Computed values

compound; case; theory; remark; Fermi level above the amorphous InGaZnO4 VBM at which charge states +2 and +1 have equal formation energy [eV]; Fermi level above the amorphous InGaZnO4 VBM at which charge states +2 and 0 have equal formation energy [eV]
V_O + H + F complex near the a-SiO2/a-InGaZnO4 interface; 1.2 Å into the amorphous InGaZnO4 from interface 2; HSE06; "one site in one model; one charge is only metastable; the glass itself may hold the carrier; this method missed its lab check"; 3.33; 2.71